Simulation summary

Task: estimate the scalar-relativistic r2SCAN result for a free pair of neutral fluorine and germanium atoms (spin-polarized (unrestricted), lowest state found).
Answer: ⟨S²⟩(R = 0.15 Å) 3.75, ⟨S²⟩(R = 0.2 Å) 0.76, ⟨S²⟩(R = 0.25 Å) 0.76, ⟨S²⟩(R = 0.3 Å) 0.75, ⟨S²⟩(R = 0.35 Å) 0.75 and ⟨S²⟩(R = 0.4 Å) 0.75

Q: What does HSE06 on r2SCAN geometries give for an O atom (bonded to 1 In and 3 Zn; 3.31 Å from the defect) at an O vacancy (charge +2; the missing O was bonded to 3 In; nearest metals In at 2.2 Å, In at 2.9 Å, In at 3.0 Å, Zn at 3.1 Å and Ga at 3.6 Å) in amorphous In-Ga-Zn oxide (In:Ga:Zn = 2:1:2) (remark: such values missed their lab check; a learned potential made the glass)?
A: The nuclear quadrupole coupling constant C_Q of ¹⁷O is -4.62 MHz.